{"compound": "isolated slab with 6 metal-atom layers built from bulk P21/c HfO2 in the (001) orientation", "system": "2×1 cell, bare, doped with 1 La for Hf and 1 F for O per 53 Å² cell, dopants in the outermost cation layer", "method": "r²SCAN on r²SCAN+rVV10 geometries", "remark": "not checked against measurements", "E_sol, La from hexagonal La2O3 and HF, monoclinic HfO2 and H2O given off [eV per La]": -2.927, "doping-induced shift of the dopant-side vacuum level relative to the far-side vacuum level [eV]": -1.04}
{"compound": "short-circuited TaN(111)/Hf0.5Zr0.5O2(001)/TaN(111) capacitor with a polar Pca2_1 film and Ta-terminated electrodes", "system": "8 cation planes thick, ordered alloy, rock-salt TaN strained to fit the film, abrupt single-domain model, polarization counted from cubic fluorite, with 1/2 O removed for each outermost cation at its top interface, polarized away from the top interface", "method": "PBEsol on r²SCAN+rVV10 geometries", "remark": "the same calculation in HSE06 missed its lab check; an electrode reconstructed", "Schottky barrier for electrons ΦBn (P away from the contact) [eV]": 1.06, "n-type Schottky barrier with polarisation pointing towards the interface [eV]": 1.57, "p-type Schottky barrier with polarisation pointing away from the interface [eV]": 2.99, "hole SBH at the interface on the head side of the polarization vector [eV]": 2.48}
{"compound": "a 4-atom Sb cluster on Ag(111)", "system": "unreacted with the surface", "method": "GGA-PBEsol", "remark": "the same calculation in r2SCAN+rVV10 missed its lab check", "energy of the heaped or upright form relative to the flat-lying form [eV]": 1.48}
{"compound": "amorphous In-Ga-Zn oxide (In:Ga:Zn = 2:1:2)", "system": "In atom (bonded to 6 O at 2.14 to 2.20 Å), defect-free, quenched sample 5", "method": "HSE06 on r²SCAN geometries", "remark": "such values missed their lab check, which had only other elements; a learned potential made the glass", "¹¹⁵In NMR quadrupolar coupling parameter C_Q [MHz]": 30}
{"compound": "non-crystalline In-Ga oxide of metal composition In:Ga = 2:1", "system": "O atom (bonded to 3 In and 1 Ga at 1.86 to 2.50 Å), defect-free, quenched sample 4", "method": "HSE06 on r²SCAN geometries", "remark": "such values missed their lab check; a learned potential made the glass", "¹⁷O QCC (C_Q) [MHz]": -3.34}
{"compound": "an O vacancy near the interface of amorphous Al2O3 on monolayer WSe2", "system": "3.8 Å into the amorphous Al2O3 from interface 2, at a site bonded to 3 Al, Fermi level at the VBM of monolayer WSe2, against O2 molecules", "method": "HSE06+D3(BJ)", "remark": "one site in one model; a nearby site is lower; a lower state of another sort isn't counted; not checked against measurements", "defect formation energy E_f for q = 0 [eV]": 6.09}
{"compound": "one Mg atom adsorbed on the (0001) face of Ru whose fcc hollows are saturated with H", "system": "unreacted with the surface", "method": "GGA-PBEsol", "remark": "the same calculation in r2SCAN+rVV10 missed its lab check", "binding energy relative to the free atom (positive = bound) [eV]": 1.54}
{"compound": "reaction Ir(C2H4)2Cp(g) + 15/7 AlH(CH3)2(g) → IrAl(s) + 8/7 AlCp(g) + 2 C2H4(g) + 25/7 CH4(g)", "method": "r²SCAN+rVV10//rev-vdW-DF2", "remark": "this method missed its lab check, putting depositions too far uphill", "reaction energy (electronic) [eV]": -4.09, "ΔG at 200 °C with each gas at 1 bar [eV]": -5.72, "ΔG at 300 °C with each gas at 1 bar [eV]": -6.08, "ΔG at 400 °C with each gas at 1 bar [eV]": -6.43}
{"compound": "C diffusion along the symmetrical [1-10] tilt boundary (Σ = 3, (112) boundary plane) in face-centred cubic Ir", "method": "r2SCAN meta-GGA", "remark": "this method missed its lab check", "barrier to interstitial diffusion of C along [1-10] [eV]": 0.43, "barrier to interstitial diffusion of C along [11-1] [eV]": 1.78}
{"compound": "non-crystalline Ga-Zn oxide of metal composition Ga:Zn = 1:5", "system": "O atom (bonded to 4 Zn; 2.21 Å from the defect) at interstitial H (charge +1; as a hydroxyl; nearest metals Zn at 2.4 Å, Zn at 2.4 Å, Zn at 2.5 Å, Zn at 2.6 Å and Zn at 2.8 Å)", "method": "HSE06 on r²SCAN geometries", "remark": "such values missed their lab check; a learned potential made the glass; includes a lasting rearrangement of the glass", "¹⁷O QCC (C_Q) [MHz]": 3.30}
{"compound": "the reaction Al(C2H5)3* → Al(C2H5)2* + C2H5* on Al/Ni-terminated NiAl(110) precovered with 1.2 acac per nm²", "system": "1.64 nm² cell, acac: acetylacetonate", "method": "rev-vdW-DF2", "remark": "this method missed its lab check on clean surfaces' barriers", "activation barrier relative to the adsorbed reactant [eV]": 0.29, "apparent activation energy relative to the gas-phase reactant [eV]": -0.96}
{"compound": "otherwise H-covered diamond(001)-2×1", "system": "reaction PH3(g) → PH2* + H* (dissociative adsorption) at the two atoms of one dimer (bare C and bare C), 1.01 nm² cell", "method": "r²SCAN+rVV10", "interatomic distance of the newly created P-C bond in the reaction product [Å]": 1.88, "interatomic distance of the newly created H-C bond in the reaction product [Å]": 1.09}
{"compound": "aqueous HF2⁻ attack on the Si-H bond of Si(SiH3)F2-H, a cluster model of silicon, in the presence of NH4⁺", "system": "3 further explicit waters, etchant at 1 mol/L, its parts already together, associative path", "method": "DLPNO-CCSD(T)/CBS//B3LYP-D4 plus ωB97M-V/SMD solvation", "remark": "this method missed its lab check", "Gibbs free energy of the reactant complex relative to the separated reactants at 25 °C [kJ/mol]": 28.9, "Gibbs free energy of the first intermediate (adduct) relative to the separated reactants at 25 °C [kJ/mol]": 1.8, "ΔG‡ of TS2 (Si–F bond making with H transfer, 25 °C) measured from the separated reactants [kJ/mol]": 43.0, "Gibbs free energy of the second intermediate (adduct) relative to the separated reactants at 25 °C [kJ/mol]": 40.1, "Gibbs free energy of TS3 relative to separated reactants (Si–H cleavage and H transfer, 25 °C) [kJ/mol]": 45.2, "ΔG of the product complex vs. separated reactants (25 °C) [kJ/mol]": -118.3}
{"compound": "P substituted for Mo at the coincidence interface of tetragonal MoSi2(110) and the Ti(0001) surface", "system": "one solute atom per 0.71 nm², matched at 4:9 surface cells, rotated by 0.1°, Ti strained by 2.8% and 2.5%", "method": "r2SCAN meta-GGA", "remark": "not checked against measurements; an idealized interface, with no sites tried inside the Ti", "ΔE_seg for the lowest-energy segregation site, bulk MoSi2 substitutional reference (negative = attractive) [eV]": -5.23}
{"compound": "the aqueous cleavage of the Si-Br bond of Si(SiH3)3-Br (a cluster model of silicon after a halogen's etch) by acid hydrolysis with H3O⁺", "system": "3 further explicit waters, etchant at 1 mol/L, associative path", "method": "PBE0-D3(BJ)/SMD//B3LYP-D4", "remark": "this method missed its lab check; rough, as its top isn't a saddle; probably too high, as the hydronium must stay beside the bond", "per-bond log10 TST rate (rate in s⁻¹) for 1 M etchant at T = 25 °C": -2.5}
{"compound": "CaAu2", "space_group": "Imma, No. 74", "method": "r²SCAN+SOC", "remark": "not checked against measurements", "G/A (ballistic) across (111) [×10¹⁵ S/m²]": 0.497, "⟨G/A⟩ in the ballistic limit, averaged over all plane normals [×10¹⁵ S/m²]": 0.466}
{"compound": "molybdenum", "space_group": "Im-3m, No. 229", "system": "random distribution of Cu on the Mo sublattice, 6.0 per 100 lattice sites", "method": "r²SCAN on PBEsol geometries", "N(EF) [states/(eV atom)]": 0.57}
{"compound": "amorphous In-Ga-Zn oxide (In:Ga:Zn = 1:4:1)", "system": "O atom (bonded to 2 In, 1 Ga and 1 Zn; 3.54 Å from the defect) at an O vacancy (charge +2; the missing O was bonded to 3 Ga; nearest metals Ga at 2.4 Å, Ga at 2.7 Å, Ga at 2.9 Å, Ga at 3.3 Å and Ga at 3.5 Å)", "method": "HSE06 on r²SCAN geometries", "remark": "such values missed their lab check; a learned potential made the glass; the sign means little, as η is near 1", "¹⁷O QCC (C_Q) [MHz]": -2.33}
{"compound": "hafnium substituting for gallium near the interface of amorphous HfO2 on amorphous InGaZnO4", "system": "1.1 Å into the amorphous InGaZnO4 from interface 1, at a site bonded to 5 O", "method": "HSE06 hybrid DFT", "remark": "one site in one model; shallow levels aren't counted", "q for E_VBM ≤ EF ≤ E_CBM in a-InGaZnO4 [e]": 1}
{"compound": "third transition state for Si–O bond cleavage in Si(OH)F2-OSiH3 (SiO2 cluster model) by H3PO4 in water", "system": "4 further explicit waters, etchant at 1 mol/L, associative path; at this point: Si-O breaks", "method": "B3LYP-D4/C-PCM", "d(Si–O) for the bond to the leaving group [Å]": 2.282, "abs(ν_imag) [1/cm]": 133}
{"compound": "gaseous Sn(NEtMe)3", "system": "name: tris(ethylmethylamido)tin", "method": "binary-encounter-Bethe (BEB) theory on G0W0 levels//ωB97X-D3(BJ)", "remark": "not checked against measurements", "electron collisional ionisation rate coefficient in a Maxwellian plasma with kT_e = 2 eV [m³/s]": 1.9e-15, "electron collisional ionisation rate coefficient in a Maxwellian plasma with kT_e = 3 eV [m³/s]": 1.1e-14, "electron collisional ionisation rate coefficient in a Maxwellian plasma with kT_e = 5 eV [m³/s]": 6.3e-14, "electron collisional ionisation rate coefficient in a Maxwellian plasma with kT_e = 10 eV [m³/s]": 3e-13}
{"compound": "amorphous HfO2 surface with OH at an areal density of 6.7 nm⁻²", "system": "surface Hf atom (bonded to 6 O, and to I of the adsorbate; 3.2 Å below the adsorbate-free surface's top heavy atom) beside reacted SiI4 (split into I3Si (on O) and I (on Hf)), coverage 0.84 per nm²", "method": "r²SCAN on r²SCAN+rVV10 geometries", "remark": "one small patch, and a learned potential made the glass; other products may be lower", "net Bader charge of the hafnium atom in the ground state [e]": 2.60, "Bader charge on core-ionised Hf, counting the hole's positive charge [e]": 2.69}
{"compound": "amorphous In-Ga-Zn oxide (In:Ga:Zn = 1:1:4)", "system": "Zn atom (bonded to 4 O; 3.31 Å from the defect) at interstitial H (charge +1; as a hydroxyl; nearest metals Zn at 2.4 Å, Ga at 2.4 Å, Zn at 2.6 Å, In at 2.7 Å and Ga at 3.3 Å)", "method": "LAK on r²SCAN geometries", "remark": "such values missed their lab check; a learned potential made the glass; includes a lasting rearrangement of the glass", "⁶⁷Zn quadrupole coupling constant (C_Q) [MHz]": -13.0}
{"compound": "pristine (111) facet of bixbyite-phase Y2O3", "system": "etch step Br2(g) → Br (on 1 O) + Br (on 3 Y) (Br2 breaking its Br-Br bond), 1.94 nm² cell", "method": "r²SCAN+rVV10", "ZPE correction to the reaction energy (separated reactants → product) [eV]": 0.02}